At the DFT-r2SCAN level, the (001) face of La2Ti4O11 (lanthanum titanium oxide) [No. 15] (terminated by 2 O over LaTiO) shows a surface energy of 0.94 J/m².